compound  symmetry  theory  hole mass (harmonic mean over directions) [m_e]
trigonal ordered W0.5Mo0.5S0.75Se1.25  P3m1  LDA  0.878